aluminum iodide (AlI3) in P2_1/c was studied in r2SCAN+D4, where its calculated band gap equals 3.5 eV.
Within r2SCAN+rVV10, Na2Sr(OH)2S·6H2O in P4mm is found to have a mass per unit volume of 2.16 g cm⁻³, a decomposition energy ΔEd (compound minus competing phases) of 40 meV/atom and an atomization energy per atom of 3.68 eV/atom.
barium lutetium magnesium oxide (BaLu2MgO5) in Pnma was studied in HSE06, where its calculated band gap equals 5.1 eV.
intermetallic Li3Ba3Pb2Bi in P-6m2 (treated as non-magnetic) was studied in r2SCAN, where its average volume per atom equals 33 A^3/atom.
erbium nickel germanide (Er2NiGe6) in Amm2 was studied in r2SCAN, where its E_form equals -0.5 eV/atom.
Ta5HfC3O in R-3m was studied in r2SCAN+rVV10, where its mass per unit volume equals 13.93 g cm⁻³, its decomposition energy ΔEd (compound minus competing phases) equals 84 meV/atom, its atomization energy per atom equals 8.58 eV/atom and its density of states at the Fermi energy equals 0.18 per eV per atom.
strontium nickel manganese oxide (SrNiMnO4) in P2_1/m was studied in r2SCAN, where its largest site-resolved magnetic moment equals 2.56 μB, its magnetisation μ0M equals 0.14 T and its E(lowest non-FM order) − E(FM) equals -33 meV per magnetic atom.
(H3O)MgF3·6H2O in Pc was studied in r2SCAN+D3, where its E_form equals -1.4 eV/atom.
Within HSE06, CsLiCl2 in P4/nmm is found to have a calculated minimum vertical gap between the valence and conduction bands of 6.72 eV.
Within r2SCAN, rubidium lithium lutetium antimonide (Rb2LiLuSb2) in Ibam is found to have a mass per unit volume of 4.55 g cm⁻³, a decomposition energy ΔEd (compound minus competing phases) of -34 meV/atom and an atomization energy per atom of 2.94 eV/atom.
Within r2SCAN, magnesium ruthenium silicide (MgRuSi) in Pnma is found to have a mass per unit volume of 5.55 g cm⁻³, a decomposition energy ΔEd (compound minus competing phases) of -78 meV/atom, an atomization energy per atom of 4.74 eV/atom and a density of states at the Fermi energy of 0.36 per eV per atom.
Within r2SCAN, intermetallic Mn3CoGa in P2_13 is found to have an E_form of -0.1 eV/atom.
Within r2SCAN+U, rubidium iron fluoride (RbFeF4) in P4/mmm is found to have an E_form of -2.8 eV/atom.
Within r2SCAN, Ni4BP in Pmc2_1 is found to have a mass per unit volume of 7.86 g cm⁻³, a decomposition energy ΔEd (compound minus competing phases) of 27 meV/atom, an atomization energy per atom of 5.10 eV/atom and a density of states at the Fermi energy of 0.24 per eV per atom.
Within r2SCAN+U, K2Co(SeO4)2·2H2O in P-1 is found to have a current spin polarization P (maximized over direction) of 0.0 %, a largest altermagnetic band splitting of 0.00 eV and an average altermagnetic spin splitting of 0.000 eV.
yttrium rhenium oxide (Y5Re2O12) in C2/m was studied in PBE, where its average volume per atom equals 13 A^3/atom.
potassium magnesium phosphide (KMgP) in P4/nmm was studied in r2SCAN, where its average volume per atom equals 25 A^3/atom.
manganese cobalt carbide (Mn2Co6C) in Pm-3m was studied in r2SCAN, where its E_form equals 0.1 eV/atom.
ScOF in Pmmn was studied in HSE06+D3, where its calculated minimum vertical gap between the valence and conduction bands equals 6.61 eV and its mass per unit volume equals 3.85 g cm⁻³.
Measurements on Sm2O3 (phase not stated) find a band gap of 5.0 eV. Within r2SCAN, samarium oxide (Sm2O3) in P6_3 (remark: 4f levels left out) is found to have a calculated band gap of 2.9 eV.
zirconium ruthenium antimonide (Zr6RuSb2) in P-62m was studied in r2SCAN, where its average volume per atom equals 22 A^3/atom.
silver palladium chromium fluoride (AgPdCrF6) in P2/m was studied in r2SCAN+U, where its mass per unit volume equals 4.91 g cm⁻³ and its decomposition energy ΔEd (compound minus competing phases) equals 72 meV/atom.
RbCuMnS2 in I-4m2 was studied in r2SCAN linear response, mean field, where its linear-response MFA antiferromagnetic transition temperature T_N equals 570 K.
Within PBE, intermetallic LiTmAu2 in Fm-3m is found to have an E_form of -0.7 eV/atom.
sodium barium silver hydride (NaBa2AgH6) in Fm-3m was studied in r2SCAN, where its mass per unit volume equals 4.66 g cm⁻³, its decomposition energy ΔEd (compound minus competing phases) equals 48 meV/atom and its atomization energy per atom equals 2.60 eV/atom.
Cs3Rb3Au2(N3)4 in C2/m (gap: HSE06, wavelength: 589, thickness: 500) was studied in r2SCAN+rVV10 with independent particles and HSE06's gap, where its high-frequency dielectric constant ε∞ in the independent-particle approximation equals 4.33.
potassium cobalt fluoride (KCoF4) in R3m was studied in HSE06, where its net magnetic moment μ equals 0.0 μB/atom.
Within HSE06, molybdenum fluoride (MoF3) in R-3c is found to have a calculated band gap of 4.1 eV.
K2PtAt6 in P4/mnc was studied in r2SCAN+rVV10, where its calculated minimum vertical gap between the valence and conduction bands equals 0.59 eV.
Within PBE, terbium rhodium boride (TbRh3B2) in P6/mmm is found to have an E_form of -0.7 eV/atom.
Within r2SCAN, Ni9Fe3Li2Si4P3 in P-6 is found to have a net magnetic moment μ of 0.0 μB/atom.
titanium molybdenum boride (TiMo2B2) in P4/mbm was studied in r2SCAN, where its average volume per atom equals 11 A^3/atom.